DFT results

crystal	case	method	remark	result
amorphous SiO2 with 4.1 OH per nm²	reaction [CHO2]* + Ru(tmm)(CO)3 → [CHO2]Ru(tmm)(CO)2* + CO (Ru(tmm)(CO)3 = tricarbonyl(trimethylenemethane)ruthenium) at a full inhibitor layer of HCOOH (bound by HCOOH + OH* → CHO2* + H2O; 4.1 per nm²), 1.45 nm² cell	optB88-vdW//r2SCAN+rVV10	not checked against measurements; an unconfirmed saddle; one patch of a glass that a learned potential made; the slab has a lower form	ETS − E(separated reactants) 1.22 eV; transition-state energy relative to the adsorbed state 1.91 eV
bare W(110)	reaction Hf(MeCp)2Me(OMe) → Hf(MeCp)2(OMe)* + Me* (Hf(MeCp)2Me(OMe) = methoxo(methyl)bis(methylcyclopentadienyl)hafnium) at a full inhibitor layer of ethanol (bound by EtOH → C2H5O* + ½ H2; 6.7 per nm²), 1.48 nm² cell	optB88-vdW//r2SCAN+rVV10	not checked against measurements; an unconfirmed saddle; the inhibitors move aside, over an unknown barrier	ETS − E(separated reactants) 1.95 eV; transition-state energy relative to the adsorbed state 2.90 eV; change in transition-state energy due to the inhibitor (inhibited − uninhibited, most favorable site on each) 4.36 eV
hydrogenated amorphous silicon carbide (SiC:H) with 42% H (modelled as Si40C44H60)	reaction Si-CH3 + HCl → Si-Cl + CH4 of one molecule with one Si-CH3 bond, at one 1.89 Å bond picked for a low product, with the attacked Si bonded to 4 C, and the leaving C to 3 H and 1 Si at angles of 104°, 109° and 122° to the bond	r2SCAN+rVV10	barely checked against measurements; the glass is a bond-switching model; probably about 0.2 eV too low, to judge by coupled cluster on molecules; the highest of 2 saddles	ΔE‡ (relative to the separated gas molecule and glass) 1.32 eV; activation energy Ea from the lowest-energy pre-reaction state at the bond 1.66 eV
bare (0001) face of ruthenium	reaction [C5H5N]* + Ru(dmbd)(CO)3 → [C5H5N]Ru(dmbd)(CO)2* + CO (Ru(dmbd)(CO)3 = tricarbonyl(2,3-dimethylbutadiene)ruthenium) at a full inhibitor layer of pyridine (bound by pyridine → pyridine*; 2.5 per nm²), supercell area of 1.57 nm²	r2SCAN+rVV10	not checked against measurements; from a constrained structure, not a true saddle	ETS − E(separated reactants) 0.84 eV; transition-state energy relative to the adsorbed state 1.60 eV
fluorine-doped silicate glass (SiOF) with 7 at% F (Si36F8O68 supercell)	reaction Si-O + NH3 → Si-NH2 + H-O of one molecule with one Si-O bond, scission of a representative 1.62 Å bond, with 4 O around the attacked silicon and 2 Si subtending 141° at the leaving oxygen	rev-vdW-DF2 on r2SCAN+rVV10 geometries	barely checked against measurements; the glass is a bond-switching model; probably about 0.2 eV too low, to judge by coupled cluster on molecules	ΔE‡ (relative to the separated gas molecule and glass) 1.46 eV; activation energy Ea from the lowest-energy pre-reaction state at the bond 1.87 eV
bare TiN(100)	reaction [C5H7O2]* + HfCl4 → Cl* + [C5H7O2]HfCl3* at a full inhibitor layer of acetylacetone (enol) (bound by Hacac → C5H7O2* + ½ H2; 3.4 per nm²), 1.78 nm² cell	rev-vdW-DF2//r2SCAN+rVV10	not checked against measurements; an unconfirmed saddle	ETS − E(separated reactants) 0.87 eV; transition-state energy relative to the adsorbed state 1.20 eV
amorphous Al2O3 with 7.2 OH/nm²	reaction MoF6 → MoF5* + F* at a full inhibitor layer of (dimethylamino)trimethylsilane (bound by SiMe3(NMe2) + H* → SiC3H9* + C2H7N; 2.7 per nm²), supercell area of 1.11 nm²	optB88-vdW//r2SCAN+rVV10	not checked against measurements; one patch of a glass that a learned potential made; the slab has a lower form	ETS − E(separated reactants) 1.81 eV; transition-state energy relative to the adsorbed state 2.44 eV; change in transition-state energy due to the inhibitor (inhibited − uninhibited, most favorable site on each) 3.44 eV; adsorbed-product state energy with respect to the isolated reactants -0.10 eV
amorphous HfO2 with 6.7 OH/nm²	reaction O-H* + HfCp(NMe2)3 → O-Hf(C5H5)(NMe2)2* + HNMe2 (HfCp(NMe2)3 = (cyclopentadienyl)tris(dimethylamido)hafnium) at a full inhibitor layer of butylphosphonic acid (bound by BuPO3H2 + OH* → PC4H10O3* + H2O; 3.3 per nm²), supercell area of 1.19 nm²	optB88-vdW//r2SCAN+rVV10	not checked against measurements; from a constrained structure, not a true saddle; one patch of a glass that a learned potential made	ETS − E(separated reactants) 3.70 eV; transition-state energy relative to the adsorbed state 4.84 eV; change in transition-state energy due to the inhibitor (inhibited − uninhibited, most favorable site on each) 5.43 eV
bare (111) face of platinum	reaction MoCl5 → MoCl4* + Cl* at a full inhibitor layer of 3-hexyne (bound by hexyne → C6H9* + ½ H2; 3.0 per nm²), supercell area of 1.67 nm²	r2SCAN+rVV10	not checked against measurements; a surface atom is drawn up, over an unknown barrier; an unconfirmed saddle	ETS − E(separated reactants) 0.73 eV; change in transition-state energy due to the inhibitor (inhibited − uninhibited, most favorable site on each) 3.84 eV
amorphous Si3N4 with 4.3 NH2 and 4.3 NH per nm²	reaction [C11H19O2]* + Ru(tmm)(CO)3 → [C11H19O2]Ru(tmm)(CO)2* + CO (Ru(tmm)(CO)3 = tricarbonyl(trimethylenemethane)ruthenium) at a full inhibitor layer of 2,2,6,6-tetramethyl-3,5-heptanedione (enol) (bound by Hthd + NH2* → C11H19O2* + NH3; 1.7 per nm²), 1.16 nm² cell	HSE06-D3(BJ)//r2SCAN+rVV10	not checked against measurements; an unconfirmed saddle; its edge-sharing tetrahedra may be unusually reactive; one patch of a glass that a learned potential made; the slab has a lower form	ETS − E(separated reactants) 2.10 eV; transition-state energy relative to the adsorbed state 2.61 eV
Cu2O(100) with 5.6 bridging OH per nm² (a model of copper's native oxide)	reaction Hf(OiPr)4 → Hf(OiPr)3* + OiPr* (with further changes of bonds; Hf(OiPr)4 = tetraisopropoxohafnium), 1.43 nm² cell	optB88-vdW//r2SCAN+rVV10	r2SCAN+rVV10 missed its lab check on barriers; a lower path may exist; crowded by its periodic images	ETS − E(separated reactants) -0.97 eV
TiO2 with an amorphous structure	reaction Ti-O + H2 → Ti-H + H-O of one molecule with one Ti-O bond, for one 1.87 Å Ti–O bond chosen for its low-energy transition state, attacked Ti coordinated by 5 O, leaving O by 3 Ti, Ti–O–Ti angles 101° and 124° to that bond	r2SCAN on r2SCAN+rVV10 geometries	barely checked against measurements; a learned potential made the glass; other bonds change too; probably about 0.2 eV too low, to judge by coupled cluster on molecules; the search is unsure in glasses with a metal; reducing the cations instead may be far more favourable; the attacked bond doesn't fully break	ΔE‡ (relative to the separated gas molecule and glass) 1.26 eV
bare (111) face of copper	reaction Hf(NMe2)4 → C8H23HfN4* + H* (by C-H scission; Hf(NMe2)4 = tetrakis(dimethylamido)hafnium) at a full inhibitor layer of 2,2,6,6-tetramethyl-3,5-heptanedione (enol) (bound by Hthd → C11H19O2* + ½ H2; 1.3 per nm²), less one molecule per cell,, supercell area of 1.48 nm²	optB88-vdW//r2SCAN+rVV10	not checked against measurements	ETS − E(separated reactants) -0.80 eV; transition-state energy relative to the adsorbed state 0.98 eV; adsorbed-product state energy with respect to the isolated reactants -1.18 eV
amorphous Ta2O5 with 4.7 OH per nm²	reaction O-[C4H12NSi]* + Ru(EtCp)2 → O-Ru(EtCp)* + [C4H12NSi]EtCp (Ru(EtCp)2 = bis(ethylcyclopentadienyl)ruthenium) at a full inhibitor layer of bis(dimethylamino)dimethylsilane (bound by SiMe2(NMe2)2 + H* → SiC4H12N* + C2H7N; 3.1 per nm²), less one molecule per cell,, 1.27 nm² cell	rev-vdW-DF2//r2SCAN+rVV10	not checked against measurements; from a constrained structure, not a true saddle; one patch of a glass that a learned potential made; the slab has a lower form	ETS − E(separated reactants) 4.23 eV; transition-state energy relative to the adsorbed state 4.90 eV
bare (0001) face of cobalt	reaction Ru(EtCp)2 → C14H17Ru* + H* (by C-H scission; Ru(EtCp)2 = bis(ethylcyclopentadienyl)ruthenium) at a full inhibitor layer of acetylacetone (enol) (bound by Hacac → C5H7O2* + ½ H2; 2.7 per nm²), supercell area of 1.47 nm²	optB88-vdW//r2SCAN+rVV10	not checked against measurements; the inhibitors move aside, over an unknown barrier	ETS − E(separated reactants) 1.83 eV; transition-state energy relative to the adsorbed state 2.78 eV; change in transition-state energy due to the inhibitor (inhibited − uninhibited, most favorable site on each) 2.28 eV; adsorbed-product state energy with respect to the isolated reactants 0.43 eV
bare Mo(110)	reaction Mo(CO)6 → Mo(CO)6* (between the inhibitors) at a full inhibitor layer of butylamine (bound by BuNH2 → C4H10N* + ½ H2; 5.9 per nm²), less one molecule per cell,, 1.54 nm² cell	optB88-vdW//r2SCAN+rVV10	not checked against measurements; the top may be a constrained point on the way into the layer	ETS − E(separated reactants) 1.13 eV